Computed values

Calculations on Y5Ge3C (P63/mcm) with r²SCAN yield a density of 5.52 g/cc, a formation energy ΔEcp relative to the most competing phases of 34 meV per atom, a cohesive energy Ec of 5.29 eV atom⁻¹ and a D(EF) of 0.70 per eV per atom.
Calculations on GeAs2Se4 (R-3m) with r2SCAN+D4 yield a bulk modulus B of 41 GPa.
With r²SCAN, we obtain for ordered VSe0.9375S0.0625 (Fmm2) a density of 5.77 g/cc, a formation energy ΔEcp relative to the most competing phases of 6 meV per atom and a cohesive energy Ec of 4.68 eV atom⁻¹.
With HSE, we obtain for Lu16V15O60(PO4) (I-4m2) a calculated band gap with SOC of 4.51 eV.